Simulation summary

crystal; space group; functional; result
CoWCl₅; C2/m, monoclinic; r2SCAN+U; "ρ_calc 4.08 g/cm^3; E_hull (compound itself excluded from the hull) 19 meV atom⁻¹"
CaPt(CN)₂; P3̄m1, trigonal; DFT-r2SCAN; "ρ_calc 6.40 g/cm^3; E_hull (compound itself excluded from the hull) 514 meV atom⁻¹; crystal binding energy relative to isolated atoms 5.60 eV atom⁻¹; DOS at the Fermi level 0.14 per eV per atom"